triclinic Ni3UO6 in #2; r²SCAN+rVV10; enthalpy of formation: -1.99 eV/atom
trigonal YAlCl6 in #149; r²SCANh; enthalpy of formation: -2.20 eV/atom
orthorhombic Mn4FeIr in #65, double counting: fixed, kelvin: 600; PBEsol+DMFT at 600 K with a fixed double counting, paramagnetic; DMFT spectral gap in the paramagnetic state: 0.0 eV; maximum persistent local magnetic moment along one axis in the paramagnetic state (DMFT): 3.2 Bohr magnetons; largest single-axis instantaneous local moment from dynamical mean-field theory: 3.49 Bohr magnetons
monoclinic RbTiCl3 in #8; r²SCAN+rVV10; enthalpy of formation: -2.08 eV/atom; vs measured: RbTiCl3 (phase not stated): formation enthalpy = -246.6 kcal/mol
pyrochlore Ca2Os2O7; r²SCAN; maximum on-site magnetic moment: 1.41 Bohr magnetons; magnetic polarization J: 0.52 T
monoclinic Ni3O3(OH) in #12; r²SCAN+U; average volume per atom: 9.0 Å^3/atom
Rb3Mn2Cl7 in I4/mmm; r²SCAN+U; enthalpy of formation: -1.98 eV/atom
tetragonal ZnHfTeO6 in #102; r²SCANh; average volume per atom: 11.6 Å^3/atom
orthorhombic CrC2O4·2H2O in #23; r²SCAN+U+rVV10; D_calc: 1.93 g/cm^3; signed distance to the hull of all other phases (positive above): 172 meV/atom
hexagonal TlRh2SbO6 in #176; HSE06; calculated band gap E_g: 3.36 eV
monoclinic ordered CaIrAs0.5P0.5 in #4; r²SCAN; enthalpy of formation: -1.00 eV/atom
monoclinic Fe5Al in #12; r²SCAN; enthalpy of formation: -0.14 eV/atom
trigonal ordered Mg0.5Zn0.5Be2N2 in #164; HSEsol; calculated direct gap E_g^dir: 5.80 eV; D_calc: 4.05 g/cm^3; signed distance to the hull of all other phases (positive above): 38 meV/atom
triclinic CuMn7O12 in #1; r²SCAN; maximum on-site magnetic moment: 3.89 Bohr magnetons; magnetic polarization J: 0.24 T; spin polarization ratio at the Fermi energy (absolute value): 100 %; energy change from FM to the most stable non-FM ordering: -47 meV per magnetic atom
hexagonal MoCrB4 in #191; r²SCAN; G: 196.7 GPa; Young's modulus of elasticity: 474 GPa
W2MoO2Br11 in P-1; r²SCAN+rVV10 (remark: the magnetic order is undecided); net magnetic moment μ: 0.00 μB/atom